When the gas-phase reaction AlH2(tBu) → AlH3 + Me2C=CH2 is calculated with r²SCAN-D4//PBE0-D3(BJ) (remark: not checked against measurements), the molar enthalpy of reaction, Δ_rH_m, at 298 K is 87.8 kJ/mol.